Calculated properties

Crystal & Case & Theory & Remark & Energy of the transition state relative to the gas-phase reactant [eV] \\
\hline
the reaction Ru(cod)(CO)3* → Ru(cod)(CO)2* + CO* on Ru(0001) precovered with 7.5 CO per nm² & 1.59 nm² cell, cod: 1,5-cyclooctadiene & r²SCAN+rVV10//rev-vdW-DF2 & the same calculation in rev-vdW-DF2 missed its lab check on clean surfaces' barriers & -4.13 \\